With r²SCAN, we obtain for Si on C's site near the interface of SiO2 on 4H-SiC(1-100) (0.2 Å into the amorphous SiO2 from interface 2, at a site bonded to 1 O + 3 Si) (remark: one site in one model; its depth differs with its charge; the same calculation in HSE06 missed its lab check) a defect effective U parameter centered on charge state +1 of 0.58 eV and a defect effective U parameter centered on charge state 0 of 2.69 eV.

With TASK, we obtain for V_O near the m-HfO₂(001)/a-SiO₂ interface (1.5 Å from interface 1 on the m-HfO₂ side, 3-fold Hf-coordinated site) (remark: one site in one model; a lower state of another sort isn't counted; the same calculation in HSE06 missed its lab check) a defect effective U parameter centered on charge state +1 of 0.68 eV.